DFT results

CaSc2ZrN4 (I4/mmm, No. 139) / r2SCAN / enthalpy of formation -1.88 eV/atom
LaFe3Si2 (Imma) / PBE / enthalpy of formation -0.42 eV/atom
Bi8B27O36F9 (P1, No. 1), NM calculation / r2SCAN+rVV10 / enthalpy of formation -2.34 eV/atom
Heusler YPd2Pb (Fm-3m, No. 225) / r2SCAN / enthalpy of formation -0.74 eV/atom
Cs2RbSrBr5 (P21) / r2SCAN / enthalpy of formation -2.16 eV/atom
Mn2Pd3Ag15 (R-3m, No. 166) / r2SCAN / enthalpy of formation -0.08 eV/atom
bismuth nickel oxide (R3c, No. 161) / r2SCAN+U / enthalpy of formation -1.14 eV/atom
LiCuO2 (P21/c, No. 14) / r2SCAN / enthalpy of formation -1.22 eV/atom